DFT results

When an In atom (bonded to 5 O; 3.77 Å from the defect) at an O vacancy holding one H (charge +1; as H on metal; the missing O was bonded to 1 In, 1 Ga and 1 Zn; nearest metals Ga at 1.6 Å, Zn at 2.1 Å, In at 2.5 Å, Zn at 3.0 Å and In at 3.6 Å) in InGaZnO4 (amorphous, low density, 5.24 g/cm³) is calculated with r²SCAN (remark: such values missed their lab check, which had only other elements; a learned potential made the glass), the QCC C_Q for In-115 is 198 MHz and the EFG asymmetry parameter η is 0.88.